* Ni2Cu (C2/c), (110) surface, 10.7 Å film: r2SCAN density of states within about 0.2 eV of the Fermi energy 1.069 states/eV per atom, spin polarization near E$_F$ -71.11 %, largest on-site spin moment 0.855 Bohr magnetons
* ZrTaC$_2$(010) surface (No. 59), 9.1 Å film: LDA density of states within about 0.2 eV of the Fermi energy 0.204 states/eV per atom
* CrFe$_3$Sb$_4$ (No. 164): TM density of states within about 0.2 eV of the Fermi energy 0.756 states/eV per atom, spin polarization near E$_F$ -15.20 %, largest on-site spin moment 2.673 Bohr magnetons
* PdAuAgCu(110) surface (No. 99), 4.0 Å film: LDA (remark: doubtful) density of states within about 0.2 eV of the Fermi energy 0.354 states/eV per atom
* Ba$_3$Sr$_2$Pt (No. 71): v2-sregTM density of states within about 0.2 eV of the Fermi energy 1.044 states/eV per atom
* CoNiCu4 (P3m1), (11-20) surface, 5.0 Å film: PBEsol density of states within about 0.2 eV of the Fermi energy 0.776 states/eV per atom, spin polarization near E$_F$ -52.31 %, largest on-site spin moment 1.886 Bohr magnetons
* YScAu2Ga2 (P-3m1), (11-20) surface, 4.4 Å film: r2SCAN density of states within about 0.2 eV of the Fermi energy 0.840 states/eV per atom
* Fe$_3$Pt$_2$Ni$_5$(110) surface (No. 123), 3.7 Å film: PBEsol (remark: doubtful) density of states within about 0.2 eV of the Fermi energy 1.193 states/eV per atom
* FeCo$_7$(11-20) surface (No. 187), 4.9 Å film: PBEsol density of states within about 0.2 eV of the Fermi energy 1.227 states/eV per atom, spin polarization near E$_F$ -67.87 %, largest on-site spin moment 2.916 Bohr magnetons
* ErPt(100) surface (No. 62), 3.5 Å film: WC density of states within about 0.2 eV of the Fermi energy 9.234 states/eV per atom, spin polarization near E$_F$ -95.54 %, largest on-site spin moment 2.433 Bohr magnetons
* MoCS(010) surface (No. 36), 10.1 Å film: r2SCAN density of states within about 0.2 eV of the Fermi energy 0.290 states/eV per atom
* BaPdGe$_2$(11-20) surface (No. 166), 8.6 Å film: r2SCAN (remark: doubtful) density of states within about 0.2 eV of the Fermi energy 0.538 states/eV per atom
* VSn$_3$S$_3$Se$_5$ (No. 6), 2D form, 1 layer: LDA density of states within about 0.2 eV of the Fermi energy 0.285 states/eV per atom, largest on-site spin moment 0.000 Bohr magnetons
* V$_3$Mo$_2$Ru(010) surface (No. 65), 6.4 Å film: r2SCAN density of states within about 0.2 eV of the Fermi energy 0.988 states/eV per atom
* AuCu5 (Cmmm): LDA density of states within about 0.2 eV of the Fermi energy 0.287 states/eV per atom
* ScIrSn(10-10) surface (No. 189), 13.0 Å film: r2SCAN+D3(BJ) density of states within about 0.2 eV of the Fermi energy 0.555 states/eV per atom